[r2SCAN+rVV10] bond-switch-generated a-SiO₂ of normal density, one CO molecule, transition state with closest guest–host pair C···O at 2.48 Å, in one cell's bottleneck, bounded by a ring of 8 Si plus 8 O and centred 2.01 Å from the nearest atom of the glass without the guest (remark: the glass is a bond-switching model): harmonic vibrational frequency of the guest's highest mode with the glass atoms frozen = 2150 1/cm, 2nd highest harmonic eigenfrequency of the guest with the glass immobilised = 320 1/cm, 3rd highest harmonic normal-mode frequency of the gas species with the glass network fixed = 290 1/cm, 4th highest harmonic normal-mode frequency of the gas species with the glass network fixed = 140 1/cm, 5th highest harmonic normal-mode frequency of the gas species with the glass network fixed = 120 1/cm